Calculated properties

cubic Cr1 V1(111) slab (Fd-3m), film 13.3 angstroms in thickness by r2SCAN+rVV10 -> DOS near EF (about ±0.2 eV) 0.864 states/eV per atom
monoclinic La2 O9 Si1 Ti2 (C2/m), Ce-on-La substitution (19-fold site), site fraction 1/4 by PBEsol -> M_tot per cell 0.987 μ_B, max. atomic spin moment ms 0.716 μ_B
trigonal Ba1 Ga2 Pd2 Sr1 (P-3m1) by PBEsol -> DOS near EF (about ±0.4 eV) 0.695 states/eV per atom
Ca2Ag (P-62m), (10-10) surface, 21.2 Å film by r2SCAN+SOC (remark: doubtful: it includes the strain energy of another functional's geometry) -> specific surface energy 0.57 J m-2
orthorhombic Hf1 N8 Ti7 (Cmmm), neutral N self-interstitial, supercell size: 32 atoms by HSE03 -> DOS near EF (about ±0.4 eV) 0.319 states/eV per atom
tetragonal Ir3 Ru1 (I4/mmm), Pd-on-Ru substitution, site fraction 1/8 by r2SCAN+rVV10 (remark: doubtful) -> energy of substitution 0.53 eV
monoclinic Au1 Ba1 Sb1 Se3(010) slab (P21/m), film 4.1 angstroms in thickness by r2SCAN+SOC -> electron affinity (EA) 4.37 eV
monoclinic Ge1 Sn1 (Cm), neutral H at an interstitial site, supercell size: 36 atoms by BEEF-vdW -> DOS near EF (about ±0.4 eV) 0.160 states/eV per atom
trigonal Ba1 O6 Rh1 Te1(11-20) slab (P312), film 7.8 angstroms in thickness by PBEsol -> DOS near EF (about ±0.2 eV) 0.219 states/eV per atom, degree of spin polarisation around EF -88.26 %, max. atomic spin moment ms 0.566 μ_B
cubic Co7 Ge6 Zr4 (Im-3m), Sn-on-Ge substitution, site fraction 1/12 by HSEsol -> DOS near EF (about ±0.4 eV) 0.408 states/eV per atom
orthorhombic C1 Hf2 Zn1(001) slab (Cmcm), film 4.5 angstroms in thickness by r²SCAN -> work function 3.47 eV
chalcopyrite ZnGeP2, Rh-on-Ge substitution, site fraction 1/10 by MACE-MPA-0 (machine-learned potential) -> energy of substitution 0.03 eV